DFT results

## LiCu2Si [Fm-3m], at 5 GPa
r2SCAN results
calculated bandgap energy: 0.00 eV

## Ti3Pd5 [P4/mmm]
HISS results
calculated bandgap energy: 0.00 eV

## ScPdCuSn [F-43m]
HSE12s results
calculated bandgap energy: 0.00 eV

## Hf4InC2Se [P-6m2]
PBEsol+SOC results
calculated bandgap energy: 0.00 eV